DFT results

According to PBEsol+U, tetragonal Ba<sub>2</sub>ZrTiO<sub>6</sub> in P4mm, #99 (at 6 GPa) (remark: doubtful: it includes the strain energy of another functional's geometry) has a relative enthalpy ΔH vs. the Pmm2 polymorph of -8.70 meV per atom.